{"compound": "clean GaAs(110) slab", "system": "surface As atom (bonded to 3 Ga, and to Cl of the adsorbate; 0.4 Å below the adsorbate-free surface's top heavy atom) beside reacted Cl2 (split into Cl (on As) and Cl (on Ga)), 0.74 nm⁻² coverage", "method": "r2SCAN ΔSCF on r2SCAN+rVV10 geometries", "remark": "its lab check passed, but had no case like this; other products may be lower", "As 3d5/2 binding energy shift relative to the substrate peak [eV]": 1.19, "As 3d5/2 BE shift from the substrate line (initial-state part only) [eV]": 0.94, "core-hole screening contribution to the As 3d5/2 BE shift relative to the substrate signal [eV]": 0.25}